Calculated properties

hydroxylated alpha-Al2O3 (0001) surface with 15.3 bridging OH groups per square nanometre, reaction O-H* + O-ZrCl3* → (O)2ZrCl2* + HCl (later ligand exchange; following O-H* + ZrCl4 → O-ZrCl3* + HCl; the grafted Zr is bonded to one O and two OH of the surface), 1.37 nm² cell; r2SCAN+rVV10 (remark: other bonds change too); TS distance between the H and Cl atoms that become bonded: 1.35 Å; TS distance between the Zr and O atoms that become bonded: 2.02 Å; TS bond length of the O–H bond that is cleaved: 1.73 Å; TS bond length of the Zr–Cl bond that is cleaved: 2.97 Å; lower bound on the size of the imaginary frequency along the reaction coordinate at the TS: 416 1/cm
amorphous SiO2 surface with an OH density of 4.1 nm⁻², reaction O-H* + HfCl4 → O-HfCl3* + HCl, 1.45 nm² cell; r2SCAN+rVV10 (remark: one patch of a glass that a learned potential made; the slab has a lower form); H–Cl separation at the saddle point for the bond that forms: 1.43 Å; Hf–O separation at the saddle point for the bond that forms: 2.10 Å; dTS(O–H) of the bond cleaved in the reaction: 1.39 Å; dTS(Hf–Cl) of the bond cleaved in the reaction: 2.78 Å; lower bound for the imaginary normal-mode frequency of the first-order saddle point: 360 1/cm; zero-point energy difference between the transition state and the separated reactants: -0.09 eV
amorphous Si3N4 with F and NH surface densities of 4.3 and 4.3 nm⁻², respectively, reaction N-H* + HfCl4 → N-HfCl3* + HCl, 1.16 nm² cell; r2SCAN+rVV10 (remark: one patch of a glass that a learned potential made; the slab has a lower form); H–Cl separation at the saddle point for the bond that forms: 1.41 Å; Hf–N separation at the saddle point for the bond that forms: 2.07 Å; dTS(N–H) of the bond cleaved in the reaction: 1.55 Å; dTS(Hf–Cl) of the bond cleaved in the reaction: 2.96 Å; lower bound for the imaginary normal-mode frequency of the first-order saddle point: 219 1/cm; zero-point energy difference between the transition state and the separated reactants: -0.13 eV
Si(100)-(2×1):H with one H per dimer atom, reaction Si-H* + MoCl5 → Si-MoCl4* + HCl, 1.18 nm² cell; r2SCAN+rVV10; H–Cl separation at the saddle point for the bond that forms: 1.58 Å; Mo–Si separation at the saddle point for the bond that forms: 2.86 Å; dTS(Si–H) of the bond cleaved in the reaction: 1.83 Å; dTS(Mo–Cl) of the bond cleaved in the reaction: 2.63 Å; lower bound for the imaginary normal-mode frequency of the first-order saddle point: 465 1/cm; zero-point energy difference between the transition state and the separated reactants: -0.07 eV
4H-SiC(0001), with one OH on each top Si atom, reaction O-H* + MoO2Cl2 → O-MoO2Cl* + HCl (first ligand exchange), 0.98 nm² cell; r2SCAN+rVV10 (remark: on the hexagonally stacked one of this polytype's two terraces); TS distance between the H and Cl atoms that become bonded: 1.65 Å; TS distance between the Mo and O atoms that become bonded: 1.94 Å; TS bond length of the O–H bond that is cleaved: 1.09 Å; TS bond length of the Mo–Cl bond that is cleaved: 2.58 Å; lower bound on the size of the imaginary frequency along the reaction coordinate at the TS: 38 1/cm
H:Si0.5Ge0.5(100)-2×1 (two H per dimer, one on each atom), reaction Si-H* + BCl3 → Si-BCl2* + HCl (ligand exchange on a hydrogen-ended surface), 1.22 nm² cell; r2SCAN+rVV10 (remark: one random arrangement of the alloy); TS distance between the H and Cl atoms that become bonded: 1.57 Å; TS distance between the B and Si atoms that become bonded: 2.15 Å; TS bond length of the Si–H bond that is cleaved: 1.90 Å; TS bond length of the B–Cl bond that is cleaved: 2.33 Å; lower bound on the size of the imaginary frequency along the reaction coordinate at the TS: 671 1/cm